DFT results

| crystal | space group | theory | remark | formation energy referenced to the P$\bar{3}$m1 phases of MgI$_2$ and MgCl$_2$ [meV atom⁻¹] |
|---|---|---|---|---|
| Mg$_3$I$_5$Cl | P31m | LDA | doubtful: it includes the strain energy of another functional's geometry | 18.33 |